Calculated properties

harmonic transition-state theory on r²SCAN+rVV10//rev-vdW-DF2 gives N(CH3)3* → CH3N(CH2)CH3* + H*, Al/Cu-terminated θ-CuAl2(101) (remark: the same calculation in rev-vdW-DF2 missed its lab check on barriers) a log10(k1/s⁻¹), forward step, T = 200 °C of -1.5, a log10(k1/s⁻¹), forward step, T = 300 °C of 0.9, a log10(k1/s⁻¹), forward step, T = 400 °C of 2.7, a log10 of the backward rate constant in site⁻¹ s⁻¹ at 300 °C and unit coverages of 2.5 and a log10 γ at 300 °C, γ = reaction probability per gas-surface collision of -5.4.
harmonic transition-state theory on rev-vdW-DF2 gives the reaction cyclo[CH(O)CHCHCHCH]* + O* → cyclo[CCHCH(O)CHCH]* + OH* on Ir(100) (remark: this method missed its lab check on barriers; the barrier may be too low, as DFT didn't follow the whole path) a log10 of the forward rate coefficient in s⁻¹ per surface site at 200 °C, for unit coverages of the reactants of 0.7, a log10 of the forward rate coefficient in s⁻¹ per surface site at 300 °C, for unit coverages of the reactants of 2.8, a log10 of the forward rate coefficient in s⁻¹ per surface site at 400 °C, for unit coverages of the reactants of 4.3 and a log10 of the backward rate constant in site⁻¹ s⁻¹ at 300 °C and unit coverages of 4.8.
harmonic transition-state theory on rev-vdW-DF2 predicts that the O-transfer step from adsorbed HCO to the Rh(100) surface, HCO* → CH* + O* (remark: this method missed its lab check on barriers) has a log10(k1/s⁻¹), forward step, T = 200 °C of 2.2, a log10(k1/s⁻¹), forward step, T = 300 °C of 4.1, a log10(k1/s⁻¹), forward step, T = 400 °C of 5.5 and a log10 of the backward rate constant in site⁻¹ s⁻¹ at 300 °C and unit coverages of 1.2.
harmonic transition-state theory on r²SCAN+rVV10//rev-vdW-DF2 predicts that RuF5* + H* → RuF4* + HF* over Ru(0001) at an H precoverage of 11.8 per nm² (cell cross-section 1.02 nm^2) (remark: the same calculation in rev-vdW-DF2 missed its lab check on clean surfaces' barriers; only an estimate, as no saddle converged; may be too fast, as any rise to the separated fragments isn't counted) has a log10 of the forward rate coefficient in s⁻¹ per surface site at 200 °C, for unit coverages of the reactants of -3.6, a log10 of the forward rate coefficient in s⁻¹ per surface site at 300 °C, for unit coverages of the reactants of -0.6 and a log10 of the forward rate coefficient in s⁻¹ per surface site at 400 °C, for unit coverages of the reactants of 1.6.
harmonic transition-state theory on optB88-vdW//rev-vdW-DF2 gives the surface step Al(N(CH3)2)(CH3O)* → Al(CH3O)* + N(CH3)2* on ZrAl3(110) (D023 structure, Al-terminated) (remark: the same calculation in rev-vdW-DF2 missed its lab check on barriers) a log10(k1/s⁻¹), forward step, T = 200 °C of 4.6, a log10(k1/s⁻¹), forward step, T = 300 °C of 6.2, a log10(k1/s⁻¹), forward step, T = 400 °C of 7.3 and a log10 of the backward rate constant in site⁻¹ s⁻¹ at 300 °C and unit coverages of 6.7.
harmonic transition-state theory on rev-vdW-DF2 predicts that Al(CH3)Cl2* → Al(CH3)Cl* + Cl* on Al/Ru-terminated RuAl(110) (remark: this method missed its lab check on barriers) has a log10(k1/s⁻¹), forward step, T = 200 °C of 11.4, a log10(k1/s⁻¹), forward step, T = 300 °C of 11.6, a log10(k1/s⁻¹), forward step, T = 400 °C of 11.7, a log10 of the backward rate constant in site⁻¹ s⁻¹ at 300 °C and unit coverages of 10.9 and a log10 γ at 300 °C, γ = reaction probability per gas-surface collision of 0.0.
harmonic transition-state theory on r²SCAN+rVV10//rev-vdW-DF2 gives the reaction (CH3)3CNH2* → (CH3)3CNH* + H* on Mo(110) precovered with 1.7 C6H6 per nm² (1.75 nm² cell) (remark: the same calculation in rev-vdW-DF2 missed its lab check on clean surfaces' barriers; may be too fast, as any rise to the separated fragments isn't counted) a log10(k1/s⁻¹), forward step, T = 200 °C of 7.0, a log10(k1/s⁻¹), forward step, T = 300 °C of 8.0 and a log10(k1/s⁻¹), forward step, T = 400 °C of 8.7.
harmonic transition-state theory on r²SCAN+rVV10//rev-vdW-DF2 gives the reaction Ni(CH2CHCH2)(Cp)* → Ni(Cp)* + CH2CHCH2* on Al/Ni-terminated NiAl(110) precovered with 4.3 C2H5 per nm² (cell cross-section 0.94 nm^2) (remark: the same calculation in rev-vdW-DF2 missed its lab check on clean surfaces' barriers; the layer rearranges into a higher form than its reference, and a lower one may exist; DFT didn't follow the whole path; may be too fast, as any rise to the separated fragments isn't counted) a log10(k1/s⁻¹), forward step, T = 200 °C of -5.0, a log10(k1/s⁻¹), forward step, T = 300 °C of -2.0, a log10(k1/s⁻¹), forward step, T = 400 °C of 0.1 and a log10(sr) at 300 °C, with sr the reactive sticking coefficient without blocking by the layer of -13.4.